## La6SiP2S3 (C2/m), neutral Si interstitial, 36-atom cell
LDA results
density of states N(E) averaged over approximately E$_F$ ± 0.4 eV: 0.351 states/eV per atom

## Nb5CrCN5 (Pm)
r2SCAN results
remark: not the ground state
density of states N(E) averaged over approximately E$_F$ ± 0.4 eV: 0.371 states/eV per atom
spin polarisation of the electronic states near the Fermi level: 6.44 %
max. atomic spin moment m$_s$: 2.750 Bohr magnetons